Task: estimate the r2SCAN result for rhombohedral Sn₃PtS₇Te [R3m] (remark: doubtful).
Answer: mean electron effective mass 0.58 m_e

Q: What does r2SCAN give for monoclinic Ca₂ZrPbO₆ [P2₁/c]?
A: The mean electron effective mass is 0.54 m_e.

Task: estimate the r2SCAN result for K2SnBr6 [I4/m] (on the lattice of K2GeBr6).
Answer: mean electron effective mass 0.46 m_e

Q: What does LDA give for orthorhombic YScGaN₃ [Imm2] (at a pressure of 5 GPa)?
A: The mean electron effective mass is 0.34 m_e.

Task: estimate the sX-LDA result for orthorhombic RbHg₂ScTe₄ [I222] (shear strain of +1.5% between the [010] and [100] directions).
Answer: mean electron effective mass 0.45 m_e

Q: What does HSE06 give for orthorhombic SiS₂ [C222₁]?
A: The mean electron effective mass is 0.84 m_e.

Task: estimate the PBEsol result for Al5PSb4 [R3m] (+1.5% biaxial strain in the (0001) plane) (remark: doubtful: the gap is so narrow that the bands may be inverted).
Answer: mean electron effective mass 0.12 m_e

Task: estimate the PBEsol result for orthorhombic Ca₂BiTlS₅ [Cmc2₁] (at a pressure of 6 GPa).
Answer: mean electron effective mass 0.14 m_e

Task: estimate the PBEsol result for CaZnO2 [Pmmn] (+2.4% biaxial strain in the (001) plane).
Answer: mean electron effective mass 0.30 m_e

Task: estimate the TASK result for orthorhombic C₂H₁₀N₂O₅ [P2₁2₁2] (at a pressure of 4 GPa).
Answer: mean electron effective mass 2.00 m_e

Task: estimate the r2SCAN result for cubic KNbO₃ (at a pressure of 4 GPa).
Answer: mean electron effective mass 0.41 m_e

Q: What does mBJ give for tetragonal KAgC₂ [P4₂/mmc]?
A: The mean electron effective mass is 0.48 m_e.

Task: estimate the r2SCAN result for rhombohedral In₃GaGe₄O₁₄ [R3̄m].
Answer: mean electron effective mass 0.22 m_e

Q: What does r2SCAN give for Ge2Bi2Se5 [Cm]?
A: The mean electron effective mass is 0.17 m_e.

Task: estimate the r²SCAN+rVV10 result for C10H14O4Pt [P-1] (-1.6% biaxial strain in the (001) plane).
Answer: mean electron effective mass 2.28 m_e

Task: estimate the rVV10 result for cubic Ar [Im3̄m] (at a pressure of 2 GPa).
Answer: mean electron effective mass 0.49 m_e
As measured, Ar (solid, Fm-3m) at ambient pressure has an electron mass of 0.45 m_e (from Wannier series of methyl iodide impurity, impurity absorption spectra).